Computed values

FeVSb (space group No. 216), (1 1 0) surface, t_film = 4.0 Å by DFT (PBE) (remark: doubtful) → calculated bandgap energy 0.00 eV
SnHfO4 (space group No. 65), (1 0 0) surface, t_film = 13.4 Å by HSE06@PBE → calculated bandgap energy 3.18 eV
Pd3CoGe2Si2 (space group No. 6) by DFT (PBE) → calculated bandgap energy 0.00 eV
ordered Pd3Zn0.5Hg0.5 (space group No. 187) by DFT (PBEsol) → calculated bandgap energy 0.00 eV